{"formula": "gas-phase dissociation GeCl3(SMe) → GeCl2(SMe) + Cl", "xc": "r2SCAN-D4//ωB97X-D3(BJ)", "remark": "not checked against measurements", "bond dissociation energy (BDE) at 0 K [eV]": 3.68}
{"formula": "elementary step CCCC* → 2C2* on the Ir(111) surface", "xc": "harmonic transition-state theory on r2SCAN+rVV10//rev-vdW-DF2", "remark": "the same calculation in rev-vdW-DF2 missed its lab check on barriers", "log10 of the forward rate constant in s⁻¹ at 200 °C": -0.2, "log10 of the forward rate constant in s⁻¹ at 300 °C": 2.2, "log10 of the forward rate constant in s⁻¹ at 400 °C": 3.9, "log10 of the reverse rate constant in s⁻¹ at 300 °C, per site at unit coverages": 0.6}
{"formula": "amorphous HfO2 with 6.7 OH per nm²", "case": "butanoic acid adsorbed, 1.19 nm² cell", "xc": "transition-state theory on optB88-vdW//r2SCAN+rVV10", "remark": "not checked against measurements; one patch of a glass that a learned potential made", "Arrhenius activation energy of molecular desorption at 250 °C [eV]": 1.49, "log10[k_des,mol (s⁻¹)] at 150 °C": 0.7, "log10[k_des,mol (s⁻¹)] at 250 °C": 4.1, "log10[k_des,mol (s⁻¹)] at 350 °C": 6.4, "log10[k_des,mol (s⁻¹)] at 450 °C": 8.0}
{"formula": "SiH2Cl2 surface species on a Mo5Si3(110) slab with silicon termination", "xc": "r2SCAN+rVV10//rev-vdW-DF2", "remark": "the same calculation in rev-vdW-DF2 missed its lab check", "adsorption energy ΔE_ads (exothermic negative) [eV]": -1.50, "formation energy w.r.t. HCl(g) + SiH4(g) + H2(g) [eV]": -3.16}
{"formula": "FSG (SiOF) with 7 at.% F (modeled as Si36F8O68)", "case": "reaction Si-F + HBr → Si-Br + HF of one molecule with one Si-F bond, for a single site chosen for its low-energy transition state, bond length 1.59 Å, the Si under attack bound to 1 F and 3 O and the departing F to 1 Si", "xc": "r2SCAN+rVV10", "remark": "this method missed its lab check on reaction energies; the glass is a bond-switching model", "energy change on reaction (starting from the free gas and the empty glass, by-product lost to the gas phase, negative if energetically favoured) [eV]": 0.60}
{"formula": "clean p(2×2)-reconstructed Si(100) surface with asymmetric (buckled) dimers after uptake of 16.9 F atoms/nm²", "case": "reaction 1/2 F2(g) → F(surface), periodic surface cell, 1.18 nm² in area", "xc": "r2SCAN+rVV10", "remark": "this method missed its lab check on metals; a rebuilt layer, which a real surface needn't reach", "mean ΔE_rxn from zero up to this coverage [eV]": -4.52, "incremental reaction energy, averaged from 13.5 per nm² up to this coverage [eV]": -4.42}
{"formula": "reaction Rh(EtCp)(cod)* → Rh(cyclo[C(CHCH3)CHCHCHCH])(cod)* + H* on Rh(111) precovered with 1.3 (EtCp) per nm²", "case": "1.57 nm² cell, cod: 1,5-cyclooctadiene", "xc": "r2SCAN+rVV10//rev-vdW-DF2", "remark": "the same calculation in rev-vdW-DF2 missed its lab check on clean surfaces' barriers; any barrier to entering the layer is left out; the slab's lower magnetic state isn't used", "E_TS − E(gas-phase reactant) [eV]": -1.30}
{"formula": "In2O3(001) (bixbyite, Ia-3) with an amorphous Al2O3 overlayer", "case": "Al atom (bonded to 5 O at 1.84 to 1.96 Å; 5.8 Å into the amorphous Al2O3 from the interface) in a stack", "xc": "r2SCAN ΔSCF on HSE06 geometries", "remark": "atoms' shifts narrowly missed their lab check; one small model of the interface; the frozen core made Al's shifts 12% off in test molecules", "Al 2p core-level shift with respect to the mean binding energy in the a-Al2O3 interior [eV]": 1.06}
{"formula": "one H trapped in an O vacancy in amorphous In2O3", "case": "mean over 5 sampled sites with 3 In nearby", "xc": "DFT-HSE06", "remark": "a learned potential made the glass; not checked against measurements; in r2SCAN it would probably ionise first at some sites", "minimum barrier for a single hop converting M–H to hydroxyl, q = +1 [eV]": 1.11}
{"formula": "amorphous Al2O3 between Mo(110) electrodes with 6.2 more O per nm²", "case": "Al atom (bonded to 4 O at 1.72 to 1.83 Å; 5.0 Å into the amorphous Al2O3 from the electrode's outer plane) in a stack", "xc": "r2SCAN ΔSCF", "remark": "atoms' shifts narrowly missed their lab check; one small model of the interface; the stack has a lower, rebuilt form; the shift's zero is unsure by a few tenths of an eV; the frozen core made Al's shifts 12% off in test molecules", "Al 2p core-electron binding energy shift (ΔCEBE), zeroed at the mean for amorphous Al2O3 lying 3 to 5.5 Å from the metal [eV]": -0.17}
{"formula": "amorphous SiO2 with 4.1 OH per nm²", "case": "reaction O-H* + O-Mo(NtBu)2(NMe2)* → (O)2Mo(NtBu)2* + HNMe2 (later ligand exchange; following O-H* + Mo(NtBu)2(NMe2)2 → O-Mo(NtBu)2(NMe2)* + HNMe2; the grafted Mo is bonded to one O of the surface), 1.45 nm² cell", "xc": "RPBE//r2SCAN+rVV10", "remark": "not checked against measurements; may be largely strain; one patch of a glass that a learned potential made", "ΔE to the non-interacting products (reaction energy) [eV]": 0.23, "energy change of reaction up to the adsorbed products [eV]": 0.50, "desorption energy of the gaseous product [eV]": -0.27}
{"formula": "amorphous In-Zn oxide (In:Zn = 1:3)", "case": "12 O atoms (those within 4 Å of the defect) at an O vacancy holding one H (charge +1; as H on metal; the missing O was bonded to 1 In and 3 Zn; nearest metals Zn at 1.9 Å, Zn at 1.9 Å, Zn at 2.5 Å, In at 2.7 Å and In at 3.3 Å)", "xc": "DFT-r2SCAN", "remark": "not checked against measurements; a learned potential made the glass; the structure isn't a minimum in HSE06; without the cell's charged background, about 0.2 eV higher per unit of positive charge", "average defect-induced change in the initial-state O 1s binding energy of the same atoms [eV]": 0.07}
{"formula": "gaseous SrMe2", "case": "name: dimethylstrontium", "xc": "ωB97M-V//ωB97X-D3(BJ)", "remark": "not checked against measurements", "vertical IE [eV]": 7.18, "adiabatic ionization energy [eV]": 6.68, "E(neutral) − E(anion) with both at the neutral equilibrium geometry [eV]": 0.49, "AEA [eV]": 0.57, "vertical electron detachment energy of the anion [eV]": 0.59}
{"formula": "bare W(110) surface", "case": "reaction FC6H4NH2 → C6H5FN* + H* (by C-H scission), 1.13 nm² of surface per supercell", "xc": "RPBE//r2SCAN+rVV10", "remark": "r2SCAN+rVV10 missed its lab check on barriers", "energy barrier with respect to the adsorbed state [eV]": 0.92, "apparent activation energy relative to the separated reactants [eV]": -0.25}
{"formula": "bromine-passivated germanium (001) surface with 2×1 periodicity", "case": "reaction H(g) + Br* → HBr(g) (abstraction by a radical) at a surface Ge atom, slab model with a 2.56 nm² lateral cell", "xc": "HSE06-D3(BJ)//r2SCAN+rVV10 with a CCSD(T) cluster correction", "remark": "not checked against measurements", "reactant adsorption energy (negative if bound) [eV]": -0.03, "energy of reaction between isolated reactants and isolated products [eV]": -0.70, "reaction energy ΔE, separated reactants → adsorbed products (before desorption) [eV]": -1.02, "desorption energy of the gaseous product [eV]": 0.32}
{"formula": "amorphous In-Ga-O with In:Ga = 1:1", "case": "19 O atoms (those within 4 Å of the defect) at an O vacancy holding two H (charge 0; as two H on metals; the missing O was bonded to 2 In and 1 Ga; nearest metals Ga at 1.9 Å, In at 2.1 Å, In at 2.2 Å, Ga at 3.6 Å and In at 3.7 Å)", "xc": "DFT-r2SCAN", "remark": "not checked against measurements; a learned potential made the glass", "average defect-induced change in the initial-state O 1s binding energy of the same atoms [eV]": 0.01}